Calculations on RuPd3In4 (#123) with r²SCAN yield a plasma energy ħω_p of 5.19 eV, a √⟨v_F²⟩ of 7.61 ×10⁵ m/s, an electrical resistivity times electron MFP of 14.4 ×10⁻¹⁶ Ω m², a lowest Drude plasma frequency of 4.12 eV, an ω_p,max of 5.65 eV and a resistivity scaling figure of merit ρλ for the best axis of 12.1 ×10⁻¹⁶ Ω m².
Calculations on C24H20BCs (#121) with r²SCAN+rVV10 yield a 5p-projected electron count per Cs site in the occupied bands of 6.0, a normalized first moment of the occupied Cs 5p projected density of states about the VBM of -6.81 eV, a 2p-projected electron count per B site in the occupied bands of 2.3, a normalized first moment of the occupied B 2p projected density of states about the VBM of -3.19 eV, a 2p-projected electron count per C site in the occupied bands of 3.2 and a normalized first moment of the occupied C 2p projected density of states about the VBM of -4.43 eV.
Calculations on Sc2RhZn16 (#160) with r²SCAN yield a spectral width of the hyperbolic regime of 0.00 eV and an average interband ε₂ between 800 and 2500 nm of 55.
With r²SCAN, we obtain for Ba2HfOS3 (Immm) a conduction-band density-of-states effective mass of 0.75 m0, a N_C (300 K) of 1.6e+19 per cm³, an energy difference between the first and second conduction bands of 0.55 eV, a hole effective mass of 0.85 m0, a hole DOS mass m_dh of 0.98 m0 and a N_V (300 K) of 2.4e+19 per cm³.